Calculated properties

SrAl2Se4 [I422] by DFT-PBEsol => mean long-wavelength refractive index 2.416, signed birefringence (nε − nω) 0.195